DFT results

Task: estimate the r²SCAN result for Mg₅Pd₂Zn intermetallic [#55].
Answer: atomic volume 17.3 Å³/atom

Task: estimate the r²SCAN result for Mg₁₂InSn₃ intermetallic [#123].
Answer: calculated bandgap energy 0.00 eV

Q: What does r²SCAN give for YScNiPt intermetallic [#216]?
A: The spectral position of the reflectivity minimum is 460 nm and the reflectivity at the dip is 31 %.

Q: What does r²SCAN give for TiRhPtZn intermetallic [#119]?
A: The average partial charge on titanium by Bader partitioning is 1.58 e, the average partial charge on rhodium by Bader partitioning is -0.72 e, the average partial charge on platinum by Bader partitioning is -1.22 e and the average partial charge on zinc by Bader partitioning is 0.36 e.

Task: estimate the r2SCAN+U result for the sodium lithium uranium chloride NaLiUCl₆ [#163].
Answer: net magnetization 0.22 μB/atom

Task: estimate the r²SCAN result for Hf₂NiSn intermetallic [#11].
Answer: calculated Eg^SOC 0.00 eV

Task: estimate the r²SCAN result for Sc₂CoNi intermetallic [#123].
Answer: nearest-neighbour Sc–Co distance 2.72 Å and nearest-neighbour Sc–Ni distance 2.74 Å

Task: estimate the r²SCAN result for Ba3SiN3H [Cmce].
Answer: mh* along a 0.80 m_0, m*h,∥c 1.7 m_0 and hole effective mass along [010] 36 m_0